DFT results

Formula & Space group & Functional & Result & lab value \\
\hline
BaB2Te2S6 & P-1 & r2SCAN+rVV10 & computed band gap 0.81 eV & - \\
C24H16HgMn2N4S6Sb2 & P-1 & r2SCAN+rVV10 & principal component of the electric field gradient at the manganese site 3.01 ×10²¹ V/m²; electric field gradient asymmetry η at the manganese nucleus 0.73; magnitude of C_Q(Mn) 24.0 MHz; highest zero-field quadrupole resonance frequency of the Mn nuclei 6.65 MHz; principal component of the electric field gradient at the antimony site -32.1 ×10²¹ V/m²; electric field gradient asymmetry η at the antimony nucleus 0.45 & - \\
C18H20Cl6N2Si2 & P-1 & r2SCAN+SOC & energy separation of the spin-split valence bands 0.00 meV; valence-band spin-splitting constant 0.00 eV Å; spin splitting of the conduction band 0.00 meV; SOC-induced spin-splitting parameter α (conduction band) 0.00 eV Å & - \\
SiAs2 & C2/m & r2SCAN+rVV10 shifted to the HSE06 gap & refractive index at 589 nm for light polarized at 41° to a 3.51; n(589 nm) at 20° from c 3.73; b-axis refractive index at 589 nm 3.86 & - \\
Ni12ZnSi3 & P4/mmm & DFT (r2SCAN) & E_form -0.35 eV per atom & - \\
La2Pd3PtZn4 & P-4m2 & DFT (r2SCAN) & 5d-projected electron count per La site in the occupied bands 2.2; E_F-referenced center of mass of the occupied La 5d partial DOS -2.59 eV; 4f-projected electron count per La site in the occupied bands 0.2; E_F-referenced center of mass of the occupied La 4f partial DOS -2.06 eV; 4d-projected electron count per Pd site in the occupied bands 9.5; E_F-referenced center of mass of the occupied Pd 4d partial DOS -3.29 eV & - \\
RaRu2O6 & P-31m & DFT (r2SCAN) & V/N 15.5 A^3/atom & - \\
Cs2NaFeH6 & P-3m1 & DFT (r2SCAN) & highest spin moment in any atom-centred sphere 0.89 μB & - \\
BaYCuTe3 & P2_1/m & r2SCAN+rVV10 & E_form -1.45 eV per atom & - \\
Pb6(Te2O6)(TeO3)2Br4 & C2/m & DFT (r2SCAN) & density 7.19 g cm⁻³ & Pb6(Te2O6)(TeO3)2Br4 (monoclinic): density 7.295 g/cm³ (single crystal, calculated from X-ray cell) \\
Ca2RhIr3P4 & P-4m2 & DFT (r2SCAN) & density of states at the Fermi level 0.33 per eV per atom & - \\
PbBeF4 & Pnma & r2SCAN+rVV10 & ⟨V_Bader⟩(Pb) 21.4 Å^3; ⟨V_Bader⟩(Be) 1.3 Å^3; ⟨V_Bader⟩(F) 14.7 Å^3 & - \\